{"compound": "bare (100) face of TiN", "system": "reaction [C2H5S]* + Ru(tmm)(CO)3 → [C2H5S]Ru(tmm)(CO)2* + CO (Ru(tmm)(CO)3 = tricarbonyl(trimethylenemethane)ruthenium) at a full inhibitor layer of diethyl disulfide (bound by Et2S2 → 2 C2H5S*; 2.8 per nm²), 1.78 nm² supercell", "method": "r²SCAN+rVV10", "remark": "not checked against measurements; other bonds change too", "reaction energy (from the separated reactants to the adsorbed products) [eV]": 1.30, "reaction energy (from the separated reactants to the separated products) [eV]": 1.32}